Calculated properties

Compound  Space group  Method  Energy above hull [meV/atom]  Cohesive energy [eV/atom]  Density [g/cm³]
Al2Se2S  C2/m  r2SCAN+rVV10  58  4.22  3.57